Calculated properties

Calculations on RuNb₇ (space group Im3̄m) with PBE yield a theoretical band gap of 0.00 eV.

With r2SCAN+rVV10, we obtain for lead carbodiimide (space group Pnma) a theoretical band gap of 1.97 eV.

Calculations on Hg₂Si₂O₅ (space group C2) with r2SCAN yield a theoretical band gap of 3.49 eV.

With BEEF-vdW, we obtain for Ba₂AgPF₂ (space group P6₃/mmc) a theoretical band gap of 0.21 eV.

With DD-RSH-CAM with spin-orbit coupling, we obtain for SnTiF₆ (space group R3̄) a theoretical band gap of 5.76 eV.

With HSE06, we obtain for CsF₅ (space group Imm2) a theoretical band gap of 4.46 eV.

Calculations on Sn₂KCl₅ (space group I4/mcm) with HSE06 yield a theoretical band gap of 3.74 eV.

Calculations on ordered SbOBr₀.₅Cl₀.₅ (space group P1̄) with HSE06 yield a theoretical band gap of 3.49 eV.

With HSE06, we obtain for SnCaCs₂Cl₆ (space group Fm3̄m) a theoretical band gap of 4.46 eV.

With r2SCAN, we obtain for NbNaO₂ (space group P6̄m2) a theoretical band gap of 1.60 eV.

Calculations on BeBa₂F₆ (space group Fm3̄m) with HSE06 yield a theoretical band gap of 8.89 eV.

With HSE06, we obtain for ScLiS₂ (space group I4₁/amd) a theoretical band gap of 2.29 eV.

Calculations on NbCuO₃ (space group C2/m) with HSE06 yield a theoretical band gap of 2.24 eV. Measurements on NbCuO3 (C2/m) find a band gap of 2.0 eV (monoclinic).

Calculations on KPtGe (space group Pnma) with r2SCAN yield a theoretical band gap of 0.00 eV.

With HSE06, we obtain for La2Sn2O7 (space group Fd-3m) a theoretical band gap of 4.40 eV. Experiment gives it a band gap of 4.3 eV (pyrochlore).

With HSE06, we obtain for Sn₃SeI₂Br₂ (space group P3̄m1) a theoretical band gap of 1.26 eV.

Calculations on KInTe2 (space group I-4m2) with r2SCAN+rVV10 yield a theoretical band gap of 0.99 eV.

Calculations on ZrGa₂Cl₆ (space group Fm3̄m) with HSE06 yield a theoretical band gap of 4.61 eV.

With r2SCAN, we obtain for Zn(SeCN)2 (space group P212121) a theoretical band gap of 3.87 eV.

With PBEsol, we obtain for Cu₂KSe₂ (space group I4/mmm) a theoretical band gap of 0.00 eV.

With HSE06, we obtain for InBaRbAs₂ (space group Ima2) a theoretical band gap of 1.73 eV.

With HSE06, we obtain for TaNa₃Cs₂O₅ (space group C2/c) a theoretical band gap of 4.93 eV.

With HSE06, we obtain for half-Heusler RuZrTe a theoretical band gap of 1.75 eV.

With HSE06, we obtain for calcia (space group P6₃/mmc) a theoretical band gap of 5.12 eV. In experiments on CaO (Fm-3m), the band gap is 7.03 eV.